Cu6ScO8I (Fm-3m); r²SCAN; site moments (Cu) 0.46 μB; site moments (I) 0.06 μB; site moments (O) 0.14 μB
Pd8Ge2Bi (C2/m); r²SCAN; absorption of a small sphere in water (400 to 700 nm) 19 μm²/μm³; absorption of a small sphere in water (700 to 1350 nm) 5.5 μm²/μm³